Computed values

Au2Ni2Co2Mn2N (No. 69) by PBEsol → ΔEf 0.0 eV/atom
ScYSb (100) surface (No. 129), slab thickness = 10.7 Å by HSE03 → work function 3.5 eV